crystal	case	functional	remark	quadrupole coupling C_Q of ¹⁷O [MHz]	field-gradient asymmetry η
amorphous InGaZnO4 (cooled at 270 K/ps)	O atom (neighbours Ga at 1.84 Å (which has 4 O), Ga at 1.92 Å (4 O), In at 2.24 Å (5 O), In at 2.46 Å (6 O); 3.13 Å from the defect) at an O vacancy (charge +2; the missing O was bonded to 1 In, 1 Ga and 1 Zn; nearest metals Zn at 1.7 Å, In at 2.1 Å, Ga at 2.9 Å, Zn at 3.2 Å and Zn at 3.5 Å)	DFT-r2SCAN	such values missed their lab check; a learned potential made the glass; includes a lasting rearrangement of the glass	-3.17	0.49